r²SCAN+rVV10 with HSE06 band edges gives the Sb_Te defect in orthorhombic Te2SO7 (#31) a (+/-) level relative to the valence band maximum of 1.75 eV and a (+/-) level's depth below the conduction band minimum of 3.21 eV. DFT-r2SCAN predicts that the (100) face of monoclinic Mg3PdO8B2 (#12) (O termination above Mg, O and B, from the bulk band edges) has a valence band maximum below the vacuum level of 6.82 eV. r²SCAN with HSE06 band edges gives the Zr_In defect in CrVO4-type InPO4 (#63) (in the growth that favours it most) (remark: further charges may be stable) a defect formation energy at the valence band maximum (q = +1) of -2.55 eV and a defect formation energy at the valence band maximum (q = 0) of 1.03 eV. DFT-r2SCAN predicts that the (001) surface of Sr2GaNbO6 (I4/m) (ending in GaNbO4 over Sr2O2, from the bulk band edges) has an electron affinity χ of 2.56 eV. DFT-r2SCAN gives the (10-11) surface of LaIr3 (R-3m) (ending in half a plane of La over Ir) an E_vac − E_F of 2.99 eV. DFT-r2SCAN predicts that the (11-20) face of hexagonal Ga3RhSc3Ge2 (#189) (2 Ga termination above RhGe2) has an E_vac − E_F of 4.49 eV. RPA+ on HSE06's orbitals gives migration of the Br interstitial in diamond-cubic C (+1 charge state) (remark: not checked against measurements) a migration energy barrier for 3D percolation of 5.44 eV. DFT-HSE06 gives Ag on Ba's site in BaAgSF (P4/nmm) a (0/-) level relative to the valence band maximum of 0.07 eV and a (0/-) level's depth below the conduction band minimum of 2.45 eV. DFT-r2SCAN predicts that the (001) face of monoclinic Al2Ca3P4 (#15) (a half-occupied layer of Ca termination above Al, from the bulk band edges) has a valence band maximum below the vacuum level of 3.87 eV. DFT-r2SCAN gives the (101) face of orthorhombic VBaO3Cl (#62) (Cl termination above Ba, from the bulk band edges) an electron affinity χ of 4.59 eV. DFT-r2SCAN predicts that a neutral Ni vacancy in VNiSi (Pnma) (Ni-rich) has a defect formation energy of 2.18 eV. r²SCAN with HSE06 band edges gives Nb on Hf's site in CaHfTi2O7 (P-1) (site 2i at 0.5 0.76 0.97) a FWHM at 300 K of the luminescence from hole capture by a centre of charge 0 of 0.49 eV.